DFT results

With r²SCAN on HSE06 geometries, we obtain for Mg on In's site next to a vacancy of O in bixbyite In2O3 in Ia-3 (charge +2, spin 1/2, on the In site with 6 O at a mean 2.19 Å, about C1 symmetry, nucleus: In with 6 O at 2.12 to 2.36 Å, 4.62 Å from the atom with the most spin) a ¹¹⁵In nuclear quadrupole coupling constant of -121 MHz and a net unpaired spin inside the atomic Voronoi polyhedron of 0.001 electrons. With DD-PBE0 on HSE06 geometries, we obtain for an In-site vacancy neighboring a Hf-for-In substitution (VIn–HfIn) in InGaZnO4 in P2/m, #10 (Ga and Zn ordered in rows, charge -1, spin 1/2, on the In site with 6 O at a mean 2.19 Å and the In site with 6 O at a mean 2.19 Å, about C1 symmetry, nucleus: In with 6 O at 2.13 to 2.21 Å, 5.06 Å from the atom with the most spin) (remark: the sign means little, as η is near 1) a ¹¹⁵In nuclear quadrupole coupling constant of 154 MHz.